1. a-InGaZnO₄ (low density, 5.53 g/cc), O atom (bonded to 2 Ga and 2 Zn; to 2 Ga and 1 Zn without the defect; 3.32 Å from the defect) at interstitial H (charge -1; as H on metal; nearest metals Zn at 1.6 Å, Ga at 2.0 Å, Zn at 3.0 Å, Zn at 3.1 Å and In at 3.2 Å): LAK on r²SCAN geometries (remark: such values missed their lab check; a learned potential made the glass; usually not the lowest form at this charge) C_Q (e²qQ/h) of ¹⁷O 4.00 MHz